free-standing (100) slab of polar orthorhombic (Pca21) ZrO$_{2}$ with 5 cation layers, c as the polar axis, unpassivated / r²SCAN+rVV10 (remark: not checked against measurements; it may have no barrier to the lower form; only metastable) / average bond length in cation layer 1 from the surface (averaged over both surfaces): 2.053 Å / average bond length in cation layer 2 from the surface (averaged over both surfaces): 2.112 Å / average bond length in cation layer 3 from the surface (averaged over both surfaces): 2.123 Å
freestanding HfO$_{2}$ membrane with (110) faces and 8 cation layers, derived from the monoclinic P21/c polymorph, H$_{2}$O uptake: 4 per 38 Å² per face / r²SCAN+rVV10 (remark: not checked against measurements) / average bond length in cation layer 1 from the surface (averaged over both surfaces): 2.122 Å / average bond length in cation layer 2 from the surface (averaged over both surfaces): 2.124 Å / average bond length in cation layer 3 from the surface (averaged over both surfaces): 2.126 Å / average bond length in cation layer 4 from the surface (averaged over both surfaces): 2.126 Å
free-standing (110) slab of polar orthorhombic (Pca21) Hf$_{0.5}$Zr$_{0.5}$O$_{2}$ with 8 cation layers, polar axis [001], Hf planes alternating with Zr planes, O → 2 F substitution at a coverage of 1 per 37 Å² on each surface / r²SCAN+rVV10 (remark: not checked against measurements) / average bond length in cation layer 1 from the surface (averaged over both surfaces): 2.077 Å / average bond length in cation layer 2 from the surface (averaged over both surfaces): 2.129 Å / average bond length in cation layer 3 from the surface (averaged over both surfaces): 2.134 Å / average bond length in cation layer 4 from the surface (averaged over both surfaces): 2.137 Å